According to DFT-r2SCAN, CoBe12 (space group I4/mmm) has a nearest neighbours (Be–Be) of 2.04 Å and a nearest neighbours (Co–Be) of 2.46 Å. At the r2SCAN+rVV10 level, NaAgHfTe3 (space group P21/m) shows a band centre from the valence band top (filled shells, Te 5p) of -2.77 eV. According to DFT-r2SCAN, Mn2Co2IrPtGa2 (space group P-4m2) has a field gradient Vzz (Mn) of -0.60 ×10²¹ V/m², a field gradient's asymmetry (Mn) of 0.90, a quadrupole coupling size (Mn) of 4.78 MHz, a highest NQR line (Mn) of 1.28 MHz, a field gradient Vzz (Ga) of -1.56 ×10²¹ V/m² and a field gradient's asymmetry (Ga) of 0.90. At the DFT-r2SCAN level, PtInSi (space group P4/nmm) shows an elastic constant (C11) of 174 GPa, an elastic constant (C12) of 120 GPa, an elastic constant (C13) of 113 GPa, an elastic constant (C33) of 165 GPa, an elastic constant (C44) of 44.6 GPa and an elastic constant (C66) of 29.9 GPa.